Relaxed structures from a DFT study of the aqueous cleavage of the Sn-O bond of Sn(OH)-OSnOH (a cluster model of SnO) by OH⁻; 3 further explicit waters, hydrolysis

They can include metastable forms and fragments. Learned potentials proposed many of the starting structures.

The reactants' complex (9 H, 7 O and 2 Sn atoms, charge -1, singlet), relaxed in B3LYP-D4 in a continuum of water:
18
pbc="F F F"
O -0.898 -1.668 0.096
Sn 0.497 -1.634 1.708
O 1.508 -0.053 0.567
Sn 2.411 -0.242 -1.459
O 1.213 -1.914 -1.836
O -0.482 2.012 1.097
O 0.909 1.023 -2.286
O -0.701 -0.165 2.673
O -1.5 0.676 -1.139
H -1.548 -2.382 0.181
H 0.398 -1.889 -1.291
H 0.999 0.784 0.652
H -0.936 1.656 0.298
H 1.204 1.946 -2.329
H -0.619 1.294 1.771
H -0.454 -0.074 3.607
H -1.361 -0.2 -0.695
H -0.639 0.83 -1.616

The products' complex (9 H, 7 O and 2 Sn atoms, charge -1, singlet), relaxed in B3LYP-D4 in a continuum of water:
18
pbc="F F F"
O -1.882 0.105 -0.195
Sn -1.399 -1.785 -1.034
O 0.126 -0.836 -2.19
Sn 0.466 1.711 2.213
O -1.23 0.542 2.516
O 1.56 -0.126 1.251
O -0.116 2.236 0.255
O -0.086 -2.011 0.645
O 1.818 1.001 -1.24
H -2.786 0.361 -0.433
H -1.577 0.281 1.632
H 0.378 -1.376 -2.955
H 0.91 -0.889 1.035
H -0.788 1.571 -0.029
H 1.853 0.194 0.359
H 0.354 -2.875 0.627
H 1.157 1.594 -0.798
H 1.241 0.302 -1.66
